Relaxed structures from a DFT study of a neutral S atom on As's site in clean GaAs(001)-β2(2×4)

They can include metastable forms and reference structures, such as a clean host or a free molecule. Learned potentials proposed many of the starting structures, and made any amorphous part.

A slab (As87Ga76H24S, net moment 1 μB), relaxed in r2SCAN+rVV10 with the first 56 atoms held:
188
Lattice="15.9741 0 0 0 15.9741 0 0 0 27.5" pbc="T T F"
H 0.833 0 6
H 3.16 0 6
H 7.154 0 6
H 8.82 0 6
H 11.147 0 6
H 15.141 0 6
H 3.16 3.994 6
H 4.827 3.994 6
H 7.154 3.994 6
H 11.147 3.994 6
H 12.814 3.994 6
H 15.141 3.994 6
H 0.833 7.987 6
H 3.16 7.987 6
H 7.154 7.987 6
H 8.82 7.987 6
H 11.147 7.987 6
H 15.141 7.987 6
H 3.16 11.981 6
H 4.827 11.981 6
H 7.154 11.981 6
H 11.147 11.981 6
H 12.814 11.981 6
H 15.141 11.981 6
As 1.997 0 6.994
As 5.99 0 6.994
As 9.984 0 6.994
As 13.977 0 6.994
As 1.997 3.994 6.994
As 5.99 3.994 6.994
As 9.984 3.994 6.994
As 13.977 3.994 6.994
As 1.997 7.987 6.994
As 5.99 7.987 6.994
As 9.984 7.987 6.994
As 13.977 7.987 6.994
As 1.997 11.981 6.994
As 5.99 11.981 6.994
As 9.984 11.981 6.994
As 13.977 11.981 6.994
Ga 1.997 1.997 8.406
Ga 5.99 1.997 8.406
Ga 9.984 1.997 8.406
Ga 13.977 1.997 8.406
Ga 1.997 5.99 8.406
Ga 5.99 5.99 8.406
Ga 9.984 5.99 8.406
Ga 13.977 5.99 8.406
Ga 1.997 9.984 8.406
Ga 5.99 9.984 8.406
Ga 9.984 9.984 8.406
Ga 13.977 9.984 8.406
Ga 1.997 13.977 8.406
Ga 5.99 13.977 8.406
Ga 9.984 13.977 8.406
Ga 13.977 13.977 8.406
As 0.02 2.017 9.822
As 4.012 1.961 9.835
As 8.014 2.021 9.829
As 11.998 1.958 9.829
As 0.02 5.96 9.811
As 4.017 6.029 9.809
As 8.004 5.956 9.806
As 11.998 6.034 9.812
As 4.008 9.942 9.829
As 11.999 9.938 9.824
As 0.02 10.006 9.822
As 8.014 10.016 9.826
As 0.02 13.952 9.81
As 4.015 14.023 9.807
As 8.004 13.95 9.807
As 12 14.027 9.81
Ga 0.098 3.994 11.242
Ga 4.039 4.013 11.196
Ga 8.104 4.004 11.247
Ga 12.037 4.007 11.186
Ga 0.049 7.975 11.219
Ga 8.048 7.972 11.197
Ga 0.101 11.986 11.238
Ga 4.032 11.998 11.181
Ga 12.042 11.991 11.17
Ga 0.048 15.965 11.226
Ga 8.052 15.958 11.221
Ga 4.086 7.968 11.279
Ga 12.097 7.976 11.287
Ga 8.102 11.998 11.25
Ga 4.092 15.961 11.285
Ga 12.092 15.97 11.291
As 2.074 4.017 12.646
As 6.072 3.987 12.603
As 14.04 4.002 12.594
As 10.038 7.964 12.649
As 2.074 12.014 12.641
As 6.05 11.99 12.575
As 10.096 12.024 12.634
As 14.043 12.003 12.581
As 10.077 4.021 12.662
As 2.058 7.949 12.654
As 6.094 7.995 12.672
As 14.074 7.965 12.702
As 2.059 15.937 12.656
As 10.052 15.942 12.657
As 6.087 15.97 12.682
As 14.072 15.955 12.705
Ga 2.094 2.003 14.003
Ga 10.05 2.001 14.016
Ga 14.045 2.037 14.041
Ga 6.05 5.967 14.018
Ga 2.093 9.998 13.988
Ga 6.052 10.033 14.024
Ga 10.044 10.013 13.98
Ga 14.058 10.036 14.013
Ga 6.072 13.938 14.047
Ga 6.065 2.02 14.057
Ga 14.043 5.932 14.092
Ga 2.007 5.965 14.129
Ga 10.144 5.988 14.114
Ga 14.052 13.923 14.099
Ga 2.005 13.957 14.139
Ga 10.13 13.96 14.14
As 0.118 2.04 15.38
As 4.067 2.032 15.445
As 12.017 2.02 15.4
As 8.069 2.061 15.439
S 8.06 5.942 15.408
As 0.119 10.031 15.369
As 4.064 10.031 15.428
As 8.059 10.037 15.399
As 12.019 10.026 15.356
As 4.08 5.921 15.466
As 4.069 13.921 15.453
As 8.07 13.922 15.456
As 0.002 5.944 15.608
As 12.112 5.948 15.616
As 0.006 13.94 15.609
As 12.13 13.949 15.606
Ga 4.044 7.988 16.734
Ga 8.068 7.985 16.693
Ga 8.112 0.011 16.782
Ga 15.8 0.118 16.839
Ga 12.298 8.112 16.81
Ga 15.805 8.104 16.818
Ga 4.063 15.964 16.767
Ga 12.259 0.098 16.881
Ga 8.057 3.925 17.036
Ga 12.176 3.86 17.014
Ga 15.887 3.862 16.999
Ga 4.127 3.963 16.973
Ga 12.21 11.858 16.968
Ga 15.897 11.856 16.984
Ga 4.123 11.97 16.954
Ga 8.025 11.97 16.956
As 6.075 7.938 18.038
As 10.141 7.985 18.021
As 1.966 0.007 18.098
As 10.155 0.057 18.143
As 1.964 7.988 18.091
As 6.081 15.966 18.084
As 10.062 3.939 18.432
As 2.085 3.96 18.401
As 14.047 8.69 18.427
As 2.087 11.961 18.393
As 10.064 11.967 18.384
As 14.051 0.705 18.451
As 14.044 3.232 18.509
As 6.076 3.961 18.509
As 14.048 11.215 18.486
As 6.075 11.961 18.487
Ga 2.678 6.11 19.426
Ga 9.486 6.104 19.378
Ga 2.705 9.834 19.45
Ga 9.455 9.836 19.421
Ga 2.67 14.11 19.443
Ga 9.468 14.124 19.432
Ga 2.671 1.834 19.502
Ga 6.098 6.167 19.718
Ga 6.118 9.744 19.689
Ga 6.083 14.172 19.734
Ga 6.131 1.742 19.775
Ga 9.882 1.825 19.841
As 4.149 6.705 21.207
As 8.058 6.705 21.194
As 4.185 9.21 21.209
As 8.04 9.208 21.227
As 4.125 14.687 21.237
As 4.135 1.223 21.262
As 8.009 1.195 21.303
As 8.017 14.666 21.25

A slab (As87Ga76H24S, net moment 1 μB), relaxed in r2SCAN+rVV10 with the first 56 atoms held:
188
Lattice="15.9741 0 0 0 15.9741 0 0 0 27.5" pbc="T T F"
H 0.833 0 6
H 3.16 0 6
H 7.154 0 6
H 8.82 0 6
H 11.147 0 6
H 15.141 0 6
H 3.16 3.994 6
H 4.827 3.994 6
H 7.154 3.994 6
H 11.147 3.994 6
H 12.814 3.994 6
H 15.141 3.994 6
H 0.833 7.987 6
H 3.16 7.987 6
H 7.154 7.987 6
H 8.82 7.987 6
H 11.147 7.987 6
H 15.141 7.987 6
H 3.16 11.981 6
H 4.827 11.981 6
H 7.154 11.981 6
H 11.147 11.981 6
H 12.814 11.981 6
H 15.141 11.981 6
As 1.997 0 6.994
As 5.99 0 6.994
As 9.984 0 6.994
As 13.977 0 6.994
As 1.997 3.994 6.994
As 5.99 3.994 6.994
As 9.984 3.994 6.994
As 13.977 3.994 6.994
As 1.997 7.987 6.994
As 5.99 7.987 6.994
As 9.984 7.987 6.994
As 13.977 7.987 6.994
As 1.997 11.981 6.994
As 5.99 11.981 6.994
As 9.984 11.981 6.994
As 13.977 11.981 6.994
Ga 1.997 1.997 8.406
Ga 5.99 1.997 8.406
Ga 9.984 1.997 8.406
Ga 13.977 1.997 8.406
Ga 1.997 5.99 8.406
Ga 5.99 5.99 8.406
Ga 9.984 5.99 8.406
Ga 13.977 5.99 8.406
Ga 1.997 9.984 8.406
Ga 5.99 9.984 8.406
Ga 9.984 9.984 8.406
Ga 13.977 9.984 8.406
Ga 1.997 13.977 8.406
Ga 5.99 13.977 8.406
Ga 9.984 13.977 8.406
Ga 13.977 13.977 8.406
As 12.001 1.949 9.821
As 0.02 2.02 9.821
As 4.007 1.952 9.827
As 8.014 2.02 9.829
As 0.02 5.967 9.812
As 4.016 6.034 9.808
As 8.004 5.953 9.804
As 11.997 6.038 9.813
As 4.009 9.947 9.829
As 11.999 9.942 9.823
As 0.019 10.012 9.822
As 8.013 10.014 9.826
As 0.02 13.954 9.812
As 4.019 14.015 9.814
As 8.004 13.951 9.807
As 11.996 14.018 9.818
Ga 0.101 3.998 11.238
Ga 4.033 4.006 11.179
Ga 12.042 3.998 11.17
Ga 0.048 7.985 11.22
Ga 8.047 7.969 11.194
Ga 0.099 11.99 11.244
Ga 4.039 11.991 11.196
Ga 8.105 11.998 11.245
Ga 12.035 11.981 11.187
Ga 0.048 15.967 11.227
Ga 8.053 15.958 11.223
Ga 8.103 4.002 11.25
Ga 4.086 7.979 11.277
Ga 12.095 7.987 11.286
Ga 4.093 15.958 11.285
Ga 12.092 15.966 11.292
As 2.076 4.026 12.639
As 6.05 3.983 12.574
As 10.096 4.015 12.634
As 14.043 4.008 12.582
As 10.037 7.94 12.646
As 2.075 12.023 12.648
As 6.073 11.986 12.601
As 14.039 12.01 12.594
As 2.059 7.96 12.653
As 6.094 7.97 12.669
As 14.072 7.973 12.702
As 10.076 12.018 12.663
As 2.059 15.944 12.656
As 10.053 15.937 12.66
As 6.087 15.969 12.683
As 14.072 15.955 12.706
Ga 2.098 2.015 13.998
Ga 6.072 2.031 14.046
Ga 10.036 2.01 14.002
Ga 14.051 2.046 14.028
Ga 6.053 5.936 14.023
Ga 2.106 10.007 13.992
Ga 6.059 10.001 14.015
Ga 10.047 9.98 13.972
Ga 14.041 10.04 14.02
Ga 14.058 5.935 14.086
Ga 2.002 5.973 14.124
Ga 10.138 5.956 14.121
Ga 6.067 13.948 14.058
Ga 14.044 13.933 14.116
Ga 2.001 13.969 14.144
Ga 10.145 13.968 14.161
As 4.072 2.047 15.436
As 8.066 2.045 15.439
As 12.016 2.03 15.373
As 0.119 2.05 15.372
As 4.063 5.938 15.443
As 8.063 5.932 15.415
As 0.12 10.041 15.371
As 4.091 10.048 15.448
S 8.056 10.025 15.387
As 11.995 10.033 15.387
As 4.066 13.937 15.462
As 8.072 13.906 15.458
As 0.008 5.956 15.599
As 12.132 5.954 15.59
As 0.004 13.949 15.618
As 12.132 13.96 15.64
Ga 4.046 7.99 16.733
Ga 8.069 7.992 16.694
Ga 4.065 0.012 16.767
Ga 15.803 0.134 16.837
Ga 12.301 8.096 16.811
Ga 15.808 8.11 16.814
Ga 8.112 15.964 16.783
Ga 12.252 0.146 16.885
Ga 12.212 3.87 16.971
Ga 15.896 3.877 16.984
Ga 4.124 3.991 16.952
Ga 8.025 3.991 16.955
Ga 12.17 11.861 17.017
Ga 15.891 11.863 16.994
Ga 4.128 11.998 16.974
Ga 8.056 12.042 17.05
As 6.075 8.04 18.039
As 10.141 8.016 18.023
As 1.967 0.021 18.097
As 6.081 0.013 18.086
As 1.966 8.013 18.088
As 10.154 15.942 18.144
As 14.056 0.728 18.448
As 2.087 3.986 18.39
As 10.063 3.979 18.385
As 14.049 8.683 18.423
As 2.084 11.987 18.4
As 10.064 12.01 18.439
As 14.052 3.254 18.495
As 6.075 3.992 18.486
As 14.044 11.208 18.492
As 6.072 11.994 18.517
Ga 2.686 6.135 19.418
Ga 9.472 6.132 19.391
Ga 9.466 9.864 19.409
Ga 9.447 1.846 19.462
Ga 2.688 1.861 19.471
Ga 2.695 9.86 19.454
Ga 2.65 14.137 19.473
Ga 6.116 6.215 19.672
Ga 6.096 9.79 19.738
Ga 6.081 1.789 19.753
Ga 6.13 14.221 19.763
Ga 9.911 14.151 19.831
As 4.174 6.733 21.185
As 8.045 6.733 21.203
As 4.154 9.238 21.231
As 8.049 9.236 21.219
As 4.124 14.724 21.24
As 4.13 1.259 21.261
As 8.008 1.282 21.277
As 8.014 14.753 21.286

A slab (As87Ga76H24S, net moment 1 μB), relaxed in r2SCAN+rVV10 with the first 56 atoms held:
188
Lattice="15.9741 0 0 0 15.9741 0 0 0 27.5" pbc="T T F"
H 0.833 0 6
H 3.16 0 6
H 7.154 0 6
H 8.82 0 6
H 11.147 0 6
H 15.141 0 6
H 3.16 3.994 6
H 4.827 3.994 6
H 7.154 3.994 6
H 11.147 3.994 6
H 12.814 3.994 6
H 15.141 3.994 6
H 0.833 7.987 6
H 3.16 7.987 6
H 7.154 7.987 6
H 8.82 7.987 6
H 11.147 7.987 6
H 15.141 7.987 6
H 3.16 11.981 6
H 4.827 11.981 6
H 7.154 11.981 6
H 11.147 11.981 6
H 12.814 11.981 6
H 15.141 11.981 6
As 1.997 0 6.994
As 5.99 0 6.994
As 9.984 0 6.994
As 13.977 0 6.994
As 1.997 3.994 6.994
As 5.99 3.994 6.994
As 9.984 3.994 6.994
As 13.977 3.994 6.994
As 1.997 7.987 6.994
As 5.99 7.987 6.994
As 9.984 7.987 6.994
As 13.977 7.987 6.994
As 1.997 11.981 6.994
As 5.99 11.981 6.994
As 9.984 11.981 6.994
As 13.977 11.981 6.994
Ga 1.997 1.997 8.406
Ga 5.99 1.997 8.406
Ga 9.984 1.997 8.406
Ga 13.977 1.997 8.406
Ga 1.997 5.99 8.406
Ga 5.99 5.99 8.406
Ga 9.984 5.99 8.406
Ga 13.977 5.99 8.406
Ga 1.997 9.984 8.406
Ga 5.99 9.984 8.406
Ga 9.984 9.984 8.406
Ga 13.977 9.984 8.406
Ga 1.997 13.977 8.406
Ga 5.99 13.977 8.406
Ga 9.984 13.977 8.406
Ga 13.977 13.977 8.406
As 12.002 1.949 9.822
As 0.016 2.024 9.829
As 4.008 1.951 9.83
As 8.017 2.028 9.834
As 0.018 5.957 9.814
As 4.015 6.022 9.81
As 8.005 5.954 9.809
As 11.999 6.033 9.81
As 4.007 9.929 9.83
As 12.001 9.948 9.815
As 0.021 10.009 9.819
As 8.009 10.023 9.82
As 0.02 13.957 9.813
As 4.016 14.014 9.809
As 8.006 13.962 9.811
As 12 14.03 9.812
Ga 4.037 3.999 11.192
Ga 12.04 3.995 11.17
Ga 0.059 7.977 11.211
Ga 8.024 7.98 11.188
Ga 0.104 11.988 11.235
Ga 4.041 11.984 11.179
Ga 8.095 12.005 11.244
Ga 12.037 11.994 11.17
Ga 0.048 15.97 11.232
Ga 8.065 15.97 11.232
Ga 0.088 3.999 11.26
Ga 8.112 4.006 11.266
Ga 4.085 7.956 11.288
Ga 12.089 7.988 11.266
Ga 4.098 15.954 11.283
Ga 12.095 15.97 11.297
As 6.059 3.982 12.593
As 14.018 4.005 12.616
As 10.033 8.001 12.604
As 2.081 11.992 12.634
As 6.053 11.974 12.586
As 10.086 12.036 12.628
As 14.042 12.007 12.578
As 2.071 4.004 12.652
As 10.115 4.018 12.661
As 2.05 7.925 12.663
As 6.083 7.971 12.681
As 14.072 7.991 12.678
As 2.064 15.927 12.656
As 6.092 15.966 12.683
As 10.069 15.968 12.681
As 14.072 15.966 12.716
Ga 2.102 1.99 14.009
Ga 6.079 5.939 14.046
Ga 10.109 6.03 14.045
Ga 2.094 9.978 13.986
Ga 6.059 10.008 14.036
Ga 10.007 10.025 13.969
Ga 14.056 10.044 14.012
Ga 6.073 13.932 14.04
Ga 6.083 2.021 14.051
Ga 10.092 2.024 14.068
Ga 14.039 2.038 14.075
Ga 14.038 5.977 14.063
Ga 2.017 13.934 14.12
Ga 14.052 13.925 14.096
Ga 10.135 13.968 14.135
Ga 1.97 5.938 14.152
As 11.994 10.055 15.324
As 0.125 1.999 15.391
As 4.082 2.033 15.443
S 12.083 6.109 15.408
As 0.117 9.995 15.366
As 4.062 10.015 15.433
As 8.057 10.032 15.433
As 4.072 13.91 15.449
As 8.081 2.043 15.455
As 12.051 2.101 15.49
As 4.06 5.917 15.454
As 8.103 5.906 15.458
As 8.073 13.909 15.453
As 15.918 5.883 15.642
As 0.021 13.886 15.585
As 12.129 13.948 15.61
Ga 4.048 7.97 16.745
Ga 8.075 7.973 16.727
Ga 12.249 8.123 16.737
Ga 4.076 15.959 16.749
Ga 15.837 0.042 16.815
Ga 15.804 8.061 16.809
Ga 8.099 15.961 16.757
Ga 12.317 0.11 16.868
Ga 4.115 11.958 16.949
Ga 4.142 3.971 16.969
Ga 8.061 3.96 16.998
Ga 15.89 11.817 16.983
Ga 12.207 11.854 16.967
Ga 8.016 11.966 16.958
Ga 15.887 3.773 17.058
Ga 12.352 3.872 17.242
As 10.166 0.005 18.132
As 10.168 7.925 18.065
As 1.957 7.976 18.095
As 6.068 7.964 18.069
As 1.988 15.964 18.086
As 6.081 15.953 18.088
As 2.103 3.962 18.4
As 14.011 8.619 18.373
As 2.078 11.947 18.393
As 10.061 11.95 18.383
As 14.124 0.496 18.478
As 10.065 3.928 18.478
As 6.088 3.958 18.517
As 14.036 11.152 18.474
As 6.062 11.951 18.491
As 14.191 2.991 18.683
Ga 2.663 6.111 19.449
Ga 9.487 9.805 19.418
Ga 2.663 14.094 19.442
Ga 2.675 1.831 19.476
Ga 9.368 1.815 19.524
Ga 9.468 6.081 19.469
Ga 2.684 9.822 19.462
Ga 9.463 14.09 19.452
Ga 6.079 6.177 19.725
Ga 6.077 9.748 19.724
Ga 6.057 14.15 19.727
Ga 6.068 1.74 19.771
As 4.131 6.704 21.23
As 8.017 6.732 21.239
As 4.14 9.211 21.245
As 8.035 9.235 21.217
As 4.113 14.677 21.242
As 7.966 1.145 21.329
As 4.112 1.211 21.269
As 7.991 14.619 21.257

A slab (As87Ga76H24S, net moment 1 μB), relaxed in r2SCAN+rVV10 with the first 56 atoms held:
188
Lattice="15.9741 0 0 0 15.9741 0 0 0 27.5" pbc="T T F"
H 0.833 0 6
H 3.16 0 6
H 7.154 0 6
H 8.82 0 6
H 11.147 0 6
H 15.141 0 6
H 3.16 3.994 6
H 4.827 3.994 6
H 7.154 3.994 6
H 11.147 3.994 6
H 12.814 3.994 6
H 15.141 3.994 6
H 0.833 7.987 6
H 3.16 7.987 6
H 7.154 7.987 6
H 8.82 7.987 6
H 11.147 7.987 6
H 15.141 7.987 6
H 3.16 11.981 6
H 4.827 11.981 6
H 7.154 11.981 6
H 11.147 11.981 6
H 12.814 11.981 6
H 15.141 11.981 6
As 1.997 0 6.994
As 5.99 0 6.994
As 9.984 0 6.994
As 13.977 0 6.994
As 1.997 3.994 6.994
As 5.99 3.994 6.994
As 9.984 3.994 6.994
As 13.977 3.994 6.994
As 1.997 7.987 6.994
As 5.99 7.987 6.994
As 9.984 7.987 6.994
As 13.977 7.987 6.994
As 1.997 11.981 6.994
As 5.99 11.981 6.994
As 9.984 11.981 6.994
As 13.977 11.981 6.994
Ga 1.997 1.997 8.406
Ga 5.99 1.997 8.406
Ga 9.984 1.997 8.406
Ga 13.977 1.997 8.406
Ga 1.997 5.99 8.406
Ga 5.99 5.99 8.406
Ga 9.984 5.99 8.406
Ga 13.977 5.99 8.406
Ga 1.997 9.984 8.406
Ga 5.99 9.984 8.406
Ga 9.984 9.984 8.406
Ga 13.977 9.984 8.406
Ga 1.997 13.977 8.406
Ga 5.99 13.977 8.406
Ga 9.984 13.977 8.406
Ga 13.977 13.977 8.406
As 0.016 2.028 9.828
As 4.007 1.956 9.829
As 8.016 2.026 9.833
As 12.002 1.95 9.821
As 0.018 5.964 9.813
As 4.015 6.032 9.808
As 8.005 5.959 9.809
As 12 6.037 9.809
As 4.007 9.941 9.829
As 12.002 9.943 9.82
As 0.018 10.002 9.827
As 8.016 10.007 9.833
As 8.004 13.946 9.804
As 0.021 13.952 9.81
As 4.014 14.018 9.805
As 12 14.024 9.81
Ga 4.038 4.009 11.185
Ga 12.038 4 11.164
Ga 0.051 7.972 11.232
Ga 8.043 7.965 11.22
Ga 0.107 11.985 11.238
Ga 4.038 11.995 11.183
Ga 8.099 11.995 11.25
Ga 12.041 11.99 11.173
Ga 0.053 15.968 11.221
Ga 8.046 15.956 11.212
Ga 0.097 4.009 11.253
Ga 8.098 4.012 11.258
Ga 4.094 7.97 11.282
Ga 12.091 7.983 11.278
Ga 4.09 15.958 11.278
Ga 12.092 15.967 11.288
As 2.076 4.026 12.647
As 6.052 3.99 12.592
As 10.107 4.015 12.646
As 14.021 4.017 12.604
As 2.078 12.014 12.643
As 6.052 11.976 12.582
As 10.094 12.017 12.635
As 14.046 12 12.58
As 10.05 15.936 12.647
As 2.061 7.955 12.658
As 6.085 7.981 12.685
As 10.062 7.964 12.656
As 14.057 7.973 12.713
As 2.06 15.942 12.654
As 6.082 15.966 12.672
As 14.076 15.955 12.698
Ga 2.106 2.01 13.999
Ga 6.066 2.021 14.041
Ga 10.013 1.996 13.996
Ga 14.064 2.039 14.027
Ga 6.078 5.948 14.046
Ga 2.106 10.002 13.998
Ga 6.068 10.018 14.045
Ga 10.015 10.012 13.994
Ga 14.062 10.043 14.026
Ga 6.066 13.936 14.032
Ga 14.045 5.948 14.107
Ga 2.001 5.971 14.134
Ga 10.102 5.972 14.107
Ga 14.065 13.924 14.091
Ga 2.008 13.96 14.135
Ga 10.129 13.958 14.131
As 12.011 2.029 15.345
As 12.009 10.023 15.344
As 0.126 2.048 15.375
As 4.073 2.05 15.442
As 8.056 2.059 15.44
As 0.125 10.035 15.373
As 4.073 10.031 15.442
As 8.061 10.028 15.444
As 4.07 13.924 15.45
As 8.066 13.907 15.441
As 4.067 5.937 15.461
As 8.085 5.919 15.478
S 12.109 5.965 15.57
As 15.96 5.954 15.625
As 0.01 13.94 15.611
As 12.14 13.941 15.593
Ga 4.061 0.001 16.745
Ga 8.08 15.968 16.721
Ga 12.297 0.117 16.823
Ga 15.815 0.123 16.83
Ga 4.066 7.989 16.762
Ga 8.101 7.979 16.769
Ga 15.824 8.115 16.831
Ga 12.213 8.16 16.875
Ga 12.128 3.783 17.041
Ga 15.913 3.865 16.999
Ga 4.138 3.991 16.974
Ga 8.043 3.98 17.003
Ga 12.203 11.85 16.975
Ga 15.9 11.855 16.995
Ga 4.128 11.978 16.958
Ga 8.02 11.971 16.958
As 1.972 0.015 18.097
As 6.078 0.007 18.07
As 10.148 7.888 18.129
As 1.972 7.996 18.103
As 6.081 7.985 18.083
As 10.171 15.956 18.064
As 14.052 0.726 18.43
As 2.092 3.988 18.405
As 10.048 4.035 18.435
As 14.051 8.658 18.425
As 2.089 11.967 18.399
As 10.066 11.954 18.381
As 14.054 3.257 18.496
As 6.083 4.001 18.517
As 14.045 11.19 18.487
As 6.074 11.972 18.499
Ga 9.503 1.859 19.398
Ga 9.481 9.806 19.423
Ga 2.676 14.116 19.442
Ga 9.487 14.097 19.43
Ga 2.695 1.858 19.469
Ga 2.656 6.134 19.479
Ga 2.697 9.841 19.473
Ga 6.094 1.788 19.73
Ga 6.089 9.766 19.744
Ga 6.085 14.187 19.713
Ga 6.14 6.214 19.755
Ga 9.975 6.146 19.903
As 4.153 1.242 21.247
As 8.059 1.254 21.203
As 4.14 6.723 21.238
As 8.037 9.257 21.239
As 4.141 14.709 21.227
As 8.036 14.72 21.215
As 8.014 6.761 21.285
As 4.144 9.23 21.258

A slab (As87Ga76H24S, net moment 1 μB), relaxed in r2SCAN+rVV10 with the first 56 atoms held:
188
Lattice="15.9741 0 0 0 15.9741 0 0 0 27.5" pbc="T T F"
H 0.833 0 6
H 3.16 0 6
H 7.154 0 6
H 8.82 0 6
H 11.147 0 6
H 15.141 0 6
H 3.16 3.994 6
H 4.827 3.994 6
H 7.154 3.994 6
H 11.147 3.994 6
H 12.814 3.994 6
H 15.141 3.994 6
H 0.833 7.987 6
H 3.16 7.987 6
H 7.154 7.987 6
H 8.82 7.987 6
H 11.147 7.987 6
H 15.141 7.987 6
H 3.16 11.981 6
H 4.827 11.981 6
H 7.154 11.981 6
H 11.147 11.981 6
H 12.814 11.981 6
H 15.141 11.981 6
As 1.997 0 6.994
As 5.99 0 6.994
As 9.984 0 6.994
As 13.977 0 6.994
As 1.997 3.994 6.994
As 5.99 3.994 6.994
As 9.984 3.994 6.994
As 13.977 3.994 6.994
As 1.997 7.987 6.994
As 5.99 7.987 6.994
As 9.984 7.987 6.994
As 13.977 7.987 6.994
As 1.997 11.981 6.994
As 5.99 11.981 6.994
As 9.984 11.981 6.994
As 13.977 11.981 6.994
Ga 1.997 1.997 8.406
Ga 5.99 1.997 8.406
Ga 9.984 1.997 8.406
Ga 13.977 1.997 8.406
Ga 1.997 5.99 8.406
Ga 5.99 5.99 8.406
Ga 9.984 5.99 8.406
Ga 13.977 5.99 8.406
Ga 1.997 9.984 8.406
Ga 5.99 9.984 8.406
Ga 9.984 9.984 8.406
Ga 13.977 9.984 8.406
Ga 1.997 13.977 8.406
Ga 5.99 13.977 8.406
Ga 9.984 13.977 8.406
Ga 13.977 13.977 8.406
As 12.001 1.95 9.821
As 0.02 2.018 9.82
As 4.007 1.954 9.826
As 8.013 2.022 9.827
As 0.018 5.967 9.815
As 4.014 6.031 9.805
As 8.008 5.965 9.813
As 11.999 6.032 9.809
As 4.007 9.946 9.827
As 12.001 9.942 9.82
As 0.018 10.011 9.824
As 8.015 10.015 9.831
As 0.016 13.948 9.817
As 8.008 13.942 9.815
As 4.015 14.022 9.808
As 12 14.028 9.811
Ga 0.104 3.996 11.238
Ga 4.038 4.006 11.181
Ga 8.097 4.005 11.248
Ga 12.038 3.996 11.172
Ga 0.055 7.988 11.224
Ga 8.047 7.981 11.219
Ga 4.04 11.999 11.184
Ga 12.034 11.99 11.165
Ga 0.051 15.966 11.226
Ga 8.046 15.958 11.218
Ga 4.093 7.974 11.272
Ga 12.088 7.98 11.273
Ga 0.099 11.982 11.253
Ga 8.105 11.988 11.266
Ga 4.094 15.961 11.283
Ga 12.088 15.97 11.293
As 2.077 4.023 12.639
As 6.051 3.988 12.581
As 10.091 4.016 12.633
As 14.043 4.001 12.579
As 2.078 12.022 12.645
As 6.053 11.986 12.592
As 14.02 12.011 12.602
As 2.062 7.956 12.651
As 6.082 7.982 12.674
As 10.066 7.953 12.661
As 14.058 7.957 12.702
As 10.113 12.022 12.661
As 2.06 15.944 12.655
As 10.048 15.945 12.655
As 6.084 15.97 12.681
As 14.072 15.956 12.703
Ga 2.102 2.013 14
Ga 6.071 2.029 14.045
Ga 10.029 2.013 14.005
Ga 14.052 2.042 14.031
Ga 6.059 5.947 14.028
Ga 2.108 10.004 13.985
Ga 6.078 10.016 14.034
Ga 10.022 10 13.988
Ga 14.082 10.026 13.993
Ga 14.063 5.919 14.087
Ga 2.01 5.969 14.125
Ga 10.11 5.956 14.119
Ga 6.069 13.944 14.052
Ga 14.045 13.941 14.117
Ga 2.01 13.968 14.141
Ga 10.113 13.977 14.15
S 12.023 10.019 15.334
As 0.121 2.048 15.372
As 4.072 2.044 15.439
As 8.063 2.037 15.444
As 12.014 2.029 15.372
As 4.065 5.938 15.448
As 8.057 5.917 15.44
As 0.12 10.039 15.375
As 4.076 10.043 15.44
As 8.075 10.059 15.451
As 4.068 13.93 15.462
As 8.062 13.919 15.47
As 0.011 5.945 15.597
As 12.121 5.956 15.565
As 0.006 13.955 15.61
As 12.114 13.954 15.611
Ga 4.053 7.992 16.739
Ga 8.064 7.982 16.709
Ga 4.064 0.006 16.766
Ga 15.807 0.135 16.842
Ga 12.272 8.092 16.794
Ga 15.828 8.097 16.805
Ga 8.103 15.967 16.783
Ga 12.237 0.143 16.895
Ga 12.204 3.868 16.981
Ga 15.9 3.868 16.993
Ga 4.126 3.989 16.955
Ga 8.017 3.977 16.957
Ga 12.137 11.871 17.005
Ga 15.91 11.875 16.983
Ga 4.133 11.986 16.974
Ga 8.037 11.997 17.006
As 10.157 8.01 18.043
As 1.967 0.014 18.099
As 6.075 0.009 18.091
As 1.965 8.004 18.097
As 6.069 8.001 18.064
As 10.146 15.934 18.151
As 14.053 0.719 18.447
As 2.088 3.979 18.395
As 10.061 3.969 18.381
As 14.027 8.702 18.362
As 14.022 11.207 18.432
As 2.082 11.98 18.402
As 10.05 12.005 18.421
As 14.051 3.246 18.498
As 6.069 3.985 18.497
As 6.075 11.996 18.52
Ga 2.674 6.126 19.436
Ga 9.499 6.12 19.393
Ga 9.481 9.867 19.408
Ga 9.446 1.839 19.462
Ga 2.685 1.853 19.476
Ga 2.688 9.852 19.465
Ga 2.644 14.129 19.48
Ga 6.084 6.2 19.701
Ga 6.088 9.782 19.727
Ga 6.07 1.784 19.756
Ga 6.126 14.212 19.762
Ga 9.954 14.158 19.877
As 4.142 6.725 21.217
As 8.049 6.73 21.184
As 4.147 9.232 21.24
As 8.048 9.235 21.204
As 4.125 14.713 21.244
As 4.123 1.248 21.267
As 8 1.283 21.274
As 8.003 14.755 21.289
